Calculated properties

| formula | case | theory | remark | Gibbs energy of the reactant complex relative to the separated reactants (25 °C) [kJ/mol] | Gibbs energy of the first transition state relative to the separated reactants (Si-O forms, 25 °C) [kJ/mol] | Gibbs energy of the intermediate relative to the separated reactants (adduct, 25 °C) [kJ/mol] | Gibbs energy of the second transition state relative to the separated reactants (Si-O breaks and 2 H transfers, 25 °C) [kJ/mol] | Gibbs energy of the product complex relative to the separated reactants (25 °C) [kJ/mol] |
|---|---|---|---|---|---|---|---|---|
| aqueous cleavage of the Si-O bond of Si(OH)-O at a corner of the cage Si4O6, whose other corners bear H (a cluster model of SiO2) by acid hydrolysis with H3O⁺ | 3 extra explicit H2O, [etchant] = 1 M, associative pathway | PBE0-D3(BJ)/SMD//B3LYP-D4 | this method missed its lab check; probably too high, as the hydronium must stay beside the bond | 27.1 | 68.6 | 56.9 | 66.0 | -30.1 |